formula  system  theory  remark  log10 of the rate constant in cm³ molecule⁻¹ s⁻¹ (100 °C, high-pressure limit)  log10 of the rate constant in cm³ molecule⁻¹ s⁻¹ (200 °C, high-pressure limit)  log10 of the rate constant in cm³ molecule⁻¹ s⁻¹ (300 °C, high-pressure limit)  log10 of the rate constant in cm³ molecule⁻¹ s⁻¹ (400 °C, high-pressure limit)
GeH4 + (CH3)2NNH2 → GeH3NHN(CH3)2 + H2 (gas-phase protonolysis)  -  transition-state theory with Eckart tunneling on r2SCAN-D4//ωB97X-D3(BJ)  the same calculation in ωB97M-V missed its lab check on rates  -39.4  -34.0  -30.4  -27.8
Nb((CH3)3CN)(N(CH3)2)3 + Si2H6 → Nb(SiH3NC(CH3)3)(N(CH3)2)3(SiH3) (addition, gas phase)  -  transition-state theory with Eckart tunneling on PW6B95-D3(BJ)//ωB97X-D3(BJ)  not checked against measurements; may be far slower at low pressure  -26.6  -24.4  -22.9  -21.8
SiCl4 + PH3 → PH2SiCl3 + HCl (gas-phase protonolysis)  -  transition-state theory with Eckart tunneling on ωB97M-V//ωB97X-D3(BJ)  this method missed its lab check on rates  -38.6  -33.1  -29.5  -26.9
gas-phase abstraction Rh(acac)(cod) + CH3 → Rh(cyclo[CH2CH2CHCHCH2CHCHCH])(acac) + CH4  acac: acetylacetonate, cod: 1,5-cyclooctadiene  transition-state theory with Eckart tunneling on PW6B95-D3(BJ)//ωB97X-D3(BJ)  not checked against measurements  -15.8  -15.3  -14.9  -14.6
gas-phase ligand exchange between RuH(O)F3 and BH3 to form RuH2(O)F2 and BH2F  -  transition-state theory with Eckart tunneling on r2SCAN-D4//ωB97X-D3(BJ)  not checked against measurements; a species has a lower, rearranged form; overstated, as the saddle lies below the reactants  -11.1  -11.4  -11.6  -11.7
gas-phase abstraction MoH2(EtCp)2 + CH3 → MoH2(cyclo[C(CHCH3)CHCHCHCH])(EtCp) + CH4  -  transition-state theory with Eckart tunneling on PW6B95-D3(BJ)//ωB97X-D3(BJ)  not checked against measurements  -16.6  -16.1  -15.6  -15.2
the gas-phase ligand exchange MoO2Cl2 + SiF4 → MoO2ClF + SiClF3  -  transition-state theory with Eckart tunneling on PW6B95-D3(BJ)//ωB97X-D3(BJ)  not checked against measurements  -29.0  -26.0  -24.0  -22.5
gas-phase ligand exchange SiCl(CH3)3 + SiCl(CH3)3 → SiCl2(CH3)2 + Si(CH3)4  -  transition-state theory with Eckart tunneling on PBE0-D3(BJ)//ωB97X-D3(BJ)  not checked against measurements; one step's saddle wasn't found in DFT  -46.0  -39.5  -35.3  -32.3
gas-phase protolysis MoHCp2(OH) + H2O → MoCp2(OH)2 + H2  -  transition-state theory with Eckart tunneling on ωB97M-V//ωB97X-D3(BJ)  this method missed its lab check on rates  -39.9  -34.3  -30.6  -27.9
bimolecular gas-phase abstraction step NH2 + Al(CH3)3 → NH3 + Al(CH2)(CH3)2  -  transition-state theory with Eckart tunneling on PW6B95-D3(BJ)//ωB97X-D3(BJ)  overstated, as the saddle lies below the reactants  -9.6  -10.1  -10.6  -10.8
gas-phase metathesis (C5H5)Ru(CO)₂(C₂H₅) + TiCl4 → (C5H5)Ru(CO)₂Cl + Ti(C2H5)Cl3  -  transition-state theory with Eckart tunneling on ωB97M-V//ωB97X-D3(BJ)  not checked against measurements  -32.2  -28.7  -26.3  -24.6
Ta(CH3O)3F2 + CH3OH → Ta(CH3O)4F + HF (gas-phase protonolysis)  -  transition-state theory with Eckart tunneling on ωB97M-V//ωB97X-D3(BJ)  this method missed its lab check on rates; a lower saddle may exist  -16.1  -15.8  -15.6  -15.5
the gas-phase protolysis GeH3I + HI → GeH2I2 + H2  -  transition-state theory with Eckart tunneling on ωB97M-V//ωB97X-D3(BJ)  this method missed its lab check on rates  -34.6  -30.0  -27.0  -24.8
the gas-phase ligand exchange Ti(C2H5)Cl3 + Zn(C2H5)2 → Ti(C2H5)2Cl2 + Zn(C2H5)Cl  -  transition-state theory with Eckart tunneling on PW6B95-D3(BJ)//ωB97X-D3(BJ)  not checked against measurements; a lower saddle may exist; overstated, as the saddle lies below the reactants  -16.6  -16.6  -16.6  -16.6
gas-phase ligand exchange Cu(P(CH3)3)(acac) + Zn(C2H5)2 → Cu(P(CH3)3)(C2H5) + Zn(C2H5)(acac)  acac: acetylacetonate  transition-state theory with Eckart tunneling on ωB97M-V//ωB97X-D3(BJ)  not checked against measurements; a lower saddle may exist; overstated, as the saddle lies below the reactants; another path may be far faster  -13.6  -14.4  -14.8  -15.1
gas-phase oxidative addition Cu(hfac) + N2H4 → Cu(hfac)(NH2)2  hfac: hexafluoroacetylacetonate  transition-state theory with Eckart tunneling on r2SCAN-D4//ωB97X-D3(BJ)  the same calculation in ωB97M-V missed its lab check on rates; spin-contaminated; may be far slower at low pressure; the pair may be trapped as a complex  -9.4  -9.6  -10.2  -10.7
the gas-phase protolysis SiH2IN(CH3)2 + HI → SiHI2N(CH3)2 + H2  -  transition-state theory with Eckart tunneling on r2SCAN-D4//ωB97X-D3(BJ)  the same calculation in ωB97M-V missed its lab check on rates  -29.1  -25.7  -23.4  -21.8
Ti(NH2)3F + NH3 → Ti(NH2)4 + HF (gas-phase protonolysis)  -  transition-state theory with Eckart tunneling on PW6B95-D3(BJ)//ωB97X-D3(BJ)  the same calculation in ωB97M-V missed its lab check on rates  -25.9  -22.6  -20.9  -19.7
Nb(CH3)3Cl2 + CH3OH → Nb(CH3O)(CH3)2Cl2 + CH4 (gas-phase protonolysis)  -  transition-state theory with Eckart tunneling on PBE0-D3(BJ)//ωB97X-D3(BJ)  the same calculation in ωB97M-V missed its lab check on rates  -19.1  -18.3  -17.6  -17.2
Br + SiCl(CH3)3 → HBr + SiCl(CH2)(CH3)2 (abstraction, gas phase)  -  transition-state theory with Eckart tunneling on r2SCAN-D4//ωB97X-D3(BJ)  a lower saddle may exist  -15.4  -14.5  -13.9  -13.5
the gas-phase protolysis GaH(CH3)2 + H2 → GaH2(CH3) + CH4  -  transition-state theory with Eckart tunneling on PW6B95-D3(BJ)//ωB97X-D3(BJ)  the same calculation in ωB97M-V missed its lab check on rates  -29.9  -26.3  -23.8  -22.0
gas-phase protolysis Pt(acac)2 + H2O2 → Pt(acac)(OOH) + Hacac  Hacac: acetylacetone (enol), acac: acetylacetonate  transition-state theory with Eckart tunneling on r2SCAN-D4//ωB97X-D3(BJ)  the same calculation in ωB97M-V missed its lab check on rates; in ωB97M-V at 300 °C it's limited by the products' separation, so only an upper bound; part of the path wasn't followed, so the barrier may be higher; a far lower saddle may exist; a second search found a slower path, over a saddle  -24.9  -21.1  -18.6  -16.9
gas-phase ligand-exchange reaction Hf(N(CH3)2)4 + BCl3 → Hf(N(CH3)2)3Cl + BCl2N(CH3)2  -  transition-state theory with Eckart tunneling on PBE0-D3(BJ)//ωB97X-D3(BJ)  not checked against measurements; in ωB97M-V at 300 °C it's limited by collisions, so only an upper bound; overstated, as the saddle lies below the reactants  -9.6  -9.6  -9.5  -9.5
W(OH)3Cl2 + H2O → W(OH)4Cl + HCl (gas-phase protonolysis)  -  transition-state theory with Eckart tunneling on PW6B95-D3(BJ)//ωB97X-D3(BJ)  the same calculation in ωB97M-V missed its lab check on rates; a structure keeps a stray imaginary mode; strong spin-orbit coupling is left out  -16.3  -15.7  -15.3  -15.0